First-principles data

Within r²SCAN, Ga$_3$InAl$_2$N$_3$P$_3$ in P31m is found to have an atomic volume of 15.9 A^3/atom.

Within PBEsol, ilmenite-type cadmium metastannate (biaxially strained by +4.5% in the (11$\bar{2}$0) plane, cell otherwise fixed) is found to have a calculated minimum direct band gap of 0.695 eV. In experiments on unstrained CdSnO3 (ilmenite, R-3), the band gap is 3.07 eV.

Within HSE06@PBE, AlGa$_5$P$_4$As$_2$ in P3m1 (uniaxial [11$\bar{2}$0] strain of -0.8%) is found to have a calculated electronic band gap of 1.00 eV.

A free-standing 2D crystal of zirconium disulfide (in-plane strain: +2%, biaxial) was studied in PBEsol, where its min. optical phonon freq. at Γ (imag. as negative) equals 153.1 cm-1.